{"compound": "Bi5Ni6Sb", "space_group": "R32", "method": "PBE", "remark": "doubtful: it includes the strain energy of another functional's geometry", "energy of mixing from BiNi and SbNi in the P63/mmc structure [meV/atom]": 2.741}
{"compound": "BiSb5Ni6", "space_group": "R32", "method": "PBE", "remark": "doubtful: it includes the strain energy of another functional's geometry", "energy of mixing from BiNi and SbNi in the P63/mmc structure [meV/atom]": 3.352}